Calculated properties

At the transition-state theory on ωB97M-V//r²SCAN+rVV10 with a CCSD(T) cluster correction level, the reaction Si2H6(g) + H* → SiH3* + SiH4(g) (exchange with a surface group; the molecule's Si atom gives one of its own H atoms to the leaving group, and takes the surface's) at a surface Si atom at a step's edge on H-covered Si(001)-2×1 with unrebonded SB steps (4.73 nm² cell) (remark: not checked against measurements) shows a base-10 logarithm of the per-site rate (s⁻¹, per free site) of barrier crossing from the gas at 1 Torr and 400 °C of -9.1, a base-10 logarithm of the per-site rate (s⁻¹, per free site) of barrier crossing from the gas at 1 Torr and 600 °C of -6.4, a base-10 logarithm of the per-site rate (s⁻¹, per free site) of barrier crossing from the gas at 1 Torr and 800 °C of -4.7, a base-10 logarithm of the per-site rate (s⁻¹, per free site) of barrier crossing from the gas at 1 Torr and 1000 °C of -3.5, a log10 of the rate coefficient in s⁻¹ for crossing the barrier out of the adsorbed state at 400 °C of -1.8 and a log10 of the rate coefficient in s⁻¹ for crossing the barrier out of the adsorbed state at 600 °C of 1.4.
At the transition-state theory on RPBE//r²SCAN+rVV10 level, the etch step (*O)3Si(CH3) + HCl(g) → (*O)3SiCl + CH4(g) (HCl replacing CH3) on α-cristobalite SiO2(101) with 4.9 single silanols per nm² (1.63 nm² cell) (remark: r2SCAN+rVV10 missed its lab check on barriers) shows a log10 reaction rate (s⁻¹ per free site, from gas, 1 Torr, 25 °C) of -34.0, a log10 reaction rate (s⁻¹ per free site, from gas, 1 Torr, 250 °C) of -18.2 and a log10 reaction rate (s⁻¹ per free site, from gas, 1 Torr, 600 °C) of -9.7.